Computed values

A sheet of InGaSSe (+4.8% uniaxial strain in its plane, at right angles to a shortest lattice vector, other dimensions held) was studied in r2SCAN (remark: doubtful), where its E$_{vac}$ − E$_{CBM}$ equals 4.9 eV.

Within PBE, a sheet of BiSbSe2Te (+1% biaxial strain in its plane) is found to have an E$_{vac}$ − E$_{CBM}$ of 4.9 eV.

A 2D form of S2 Se2 Si1 Sn1 (+2.4% biaxial strain in its plane) was studied in HSE06@PBE (remark: doubtful), where its E$_{vac}$ − E$_{CBM}$ equals 5.5 eV.

A 2D form of Ga1 In3 Te4 was studied in LDA, where its E$_{vac}$ − E$_{CBM}$ equals 4.5 eV.

A 2D form of Sb2 Te3 (-3% biaxial strain in its plane) was studied in PBEsol, where its E$_{vac}$ − E$_{CBM}$ equals 3.8 eV.

A 2D form of Pt1 Te2 was studied in PBEsol, where its E$_{vac}$ − E$_{CBM}$ equals 4.1 eV.

Within r2SCAN, a 2D form of I1 P1 Pt1 (remark: doubtful) is found to have an E$_{vac}$ − E$_{CBM}$ of 4.0 eV.

Within PBEsol, a 2D form of Ge1 Se2 Sn1 (remark: doubtful) is found to have an E$_{vac}$ − E$_{CBM}$ of 3.8 eV.

A 2D form of Ca1 Cd1 Cl4 was studied in PBE, where its E$_{vac}$ − E$_{CBM}$ equals 4.0 eV.

Within r2SCAN+rVV10, a 2D form of I4 Nb1 S2 Se2 Ta1 is found to have an E$_{vac}$ − E$_{CBM}$ of 3.7 eV.

Within revPBE, a 2D form of Mo1 S4 W1 (+3.2% uniaxial strain along a shortest lattice vector) is found to have an E$_{vac}$ − E$_{CBM}$ of 4.3 eV.

Within HSEsol, a sheet of BiSb3Te6 (+1% biaxial strain in its plane) is found to have an E$_{vac}$ − E$_{CBM}$ of 4.6 eV.

A 2D form of Mo1 S2 was studied in LDA, where its E$_{vac}$ − E$_{CBM}$ equals 4.2 eV.

Within LDA, a sheet of HfSn3S8 (-1% biaxial strain in its plane) is found to have an E$_{vac}$ − E$_{CBM}$ of 5.9 eV.

Within rSCAN, a 2D form of Br6 Pb1 Zr1 is found to have an E$_{vac}$ − E$_{CBM}$ of 4.3 eV.

A 2D form of P1 Si1 (on the lattice of GeP) was studied in r2SCAN+D3(BJ), where its E$_{vac}$ − E$_{CBM}$ equals 4.0 eV.